Calculated properties

formula & symmetry & functional & result \\
\hline
RbKAgP & P2$_1$/m & r2SCAN+rVV10 & electron mass (along b) 0.20 m_e; electron mass (at 17° from [10−1]) 0.66 m_e; electron mass (at 15° from [101]) 0.88 m_e \\
SrIrB & Cmce & DFT-r2SCAN & mean Bader charge (Sr) 1.40 e; mean Bader charge (Ir) -1.29 e; mean Bader charge (B) -0.11 e \\
Mg$_2$NiIn$_2$ & I4$_1$/amd & DFT-r2SCAN & electrons per atom (filled shells, Ni 3d) 9.1; band centre from the Fermi level (filled shells, Ni 3d) -1.66 eV; electrons per atom (filled shells, In 5s) 1.5; band centre from the Fermi level (filled shells, In 5s) -5.58 eV; electrons per atom (filled shells, In 5p) 2.7; band centre from the Fermi level (filled shells, In 5p) -2.79 eV \\
CrSb$_3$(PO$_4$)$_6$ & R3 & r2SCAN+U & electron density of states mass 0.70 m_e; effective density of conduction states at 300 K 1.5e+19 per cm³; distance to the next conduction band of its spin 0.77 eV; distance to the conduction bottom of the other spin 0.00 eV; hole density of states mass 15 m_e; effective density of valence states at 300 K 1.4e+21 per cm³ \\